FeNi7 (Fm-3m) | DFT (r2SCAN) (remark: the crystal is unstable) | exothermicity of reaction with solid S: 1.12 eV per S atom